{"formula": "oxygen vacancy near the SiO2/Si(001) interface", "case": "1.3 Å into the amorphous SiO2 from interface 1, total charge 0, reaction: Si-Si + HF → Si-F + H-Si", "xc": "RPBE", "remark": "one path at one site in one model; not checked against measurements", "energy of the reaction-path starting point relative to the neutral site and HF at infinite separation [eV]": 0.62, "apparent activation energy relative to the separated neutral site and gas-phase HF [eV]": 2.04, "energy of the final state with respect to the neutral site plus free HF [eV]": -0.74}
{"formula": "near-interface O vacancy in HfO2/SiO2/strained Si0.75Ge0.25(001) (in-plane lattice constant of Si)", "case": "0.7 Å into the amorphous SiO2 from interface 1, the upper (001) face of Si0.75Ge0.25 against SiO2, total charge 0, reaction: Si-Si + HF → Si-F + H-Si", "xc": "HISS", "remark": "one path at one site in one model; not checked against measurements", "energy of the reaction-path starting point relative to the neutral site and HF at infinite separation [eV]": -0.20, "apparent activation energy relative to the separated neutral site and gas-phase HF [eV]": 1.16}
{"formula": "a regular Al-O bond near the interface of Al2SiO5 on GaN(0001)", "case": "1.4 Å into the amorphous Al2SiO5 from interface 1, the Ga face, (0001), of GaN against Al2SiO5, total charge 0, reaction: among the atoms of Al-O + HF, a step that breaks O-H, O-Al, O-Al, Al-F, Al-O and Al-F and forms O-H, Al-O, Al-F and Al-O", "xc": "DFT-HSE06", "remark": "one path at one site in one model; an end point may not be fully relaxed; not checked against measurements", "energy of the reaction-path starting point relative to the neutral site and HF at infinite separation [eV]": 0.47}
{"formula": "V_O near the a-HfO2/a-SiO2 interface, model 2", "case": "5.3 Å into the amorphous SiO2 from interface 1, total charge 0, reaction: Si-Si + HF → Si-F + H-Si", "xc": "r2SCAN+rVV10", "remark": "one path at one site in one model; not checked against measurements", "energy of the reaction-path starting point relative to the neutral site and HF at infinite separation [eV]": -0.51, "apparent activation energy relative to the separated neutral site and gas-phase HF [eV]": 0.70, "energy of the final state with respect to the neutral site plus free HF [eV]": -2.64}